Simulation summary

[r2SCAN] La₂Au₂Cd [P4/mbm, #127]: energy of formation = -0.81 eV/atom
[r2SCAN] YMgPdSn [F4̄3m, #216]: energy of formation = -0.54 eV/atom
[r2SCAN] SrCaSnO₄ [P2₁, #4]: energy of formation = -2.65 eV/atom
[r2SCAN] LiMgTi₄Si₄ [P4/m, #83], treated as non-magnetic: energy of formation = -0.49 eV/atom
[r2SCAN+rVV10] Cs₂GaIBr₆ [C2/c, #15]: energy of formation = -1.28 eV/atom
[HSE06] ThO(OH)Cl [P3m1]: energy of formation = -2.63 eV/atom
[r2SCAN] CeRhGeN [P4/nmm, #129]: energy of formation = -1.17 eV/atom
[r2SCAN+rVV10] ordered K₀.₅Li₀.₅BeF₃ [C2/c, #15]: energy of formation = -3.41 eV/atom